Formula	Space group	Case	Method	Remark	Result
Si$_{2}$N$_{2}$O	-	recoil event initiated on the oxygen sublattice, sinoite-type, a > b > c, coordinated by 2 Si, 200-atom cell, T = 0 K, initial velocity along [-0.18 0.26 1], 61° from a bond vector toward a neighbor, aimed to miss the N atom 2.5 Å ahead by 1.3 Å, one run at a recoil energy of 18.8 eV	RPBE on r²SCAN geometries	not checked against measurements	highest potential energy of any trajectory frame, referenced to the ideal crystal 14.12 eV
BN	F-43m	recoiling B atom, bonded to 4 N, 184-atom cell at 0 K, kicked about 3° off [110], 38° from pointing at a bonded neighbour, on a line that passes 0.1 Å from the B atom 2.5 Å ahead, one trajectory after a recoil of 27.1 eV	r²SCAN molecular dynamics	-	E$_{pot}$(t = 23.72 fs) − E$_{pot}$(perfect crystal) 19.91 eV; E$_{pot}$(t = 35.09 fs) − E$_{pot}$(perfect crystal) 20.07 eV; E$_{pot}$(t = 52.34 fs) − E$_{pot}$(perfect crystal) 19.50 eV; E$_{pot}$(t = 77.36 fs) − E$_{pot}$(perfect crystal) 20.13 eV; E$_{pot}$(t = 114.63 fs) − E$_{pot}$(perfect crystal) 19.29 eV
cubic ordered Si$_{0.5}$Ge$_{0.5}$	F$\bar{4}$3m, #216	recoil event initiated on the silicon sublattice, primary knock-on atom with 4 bonds to Ge, given 29.7 eV of kinetic energy along [-1 0.15 0.55], 46° from head-on with a bonded neighbor, aimed 1.1 Å wide of the Ge atom 4.5 Å ahead, one 144-atom simulation at 0 K	r²SCAN molecular dynamics	-	E$_{pot}$(t = 413.19 fs) − E$_{pot}$(perfect crystal) 17.42 eV; E$_{pot}$(t = 618.84 fs) − E$_{pot}$(perfect crystal) 14.82 eV; E$_{pot}$(t = 929.35 fs) − E$_{pot}$(perfect crystal) 12.66 eV; E$_{pot}$(t = 1396.23 fs) − E$_{pot}$(perfect crystal) 8.22 eV
cubic AlAs	F$\bar{4}$3m, #216	recoil event initiated on the arsenic sublattice, primary knock-on atom with 4 bonds to Al, given 14.3 eV of kinetic energy along [1 0.08 0.09], 55° from head-on with a bonded neighbor, aimed 1.5 Å wide of the Al atom 4.5 Å ahead, one 144-atom simulation at 0 K	r²SCAN molecular dynamics	-	E$_{pot}$(t = 60.81 fs) − E$_{pot}$(perfect crystal) 9.26 eV; E$_{pot}$(t = 92.33 fs) − E$_{pot}$(perfect crystal) 11.29 eV; E$_{pot}$(t = 136.15 fs) − E$_{pot}$(perfect crystal) 11.60 eV; E$_{pot}$(t = 204.33 fs) − E$_{pot}$(perfect crystal) 11.03 eV; E$_{pot}$(t = 301.72 fs) − E$_{pot}$(perfect crystal) 10.86 eV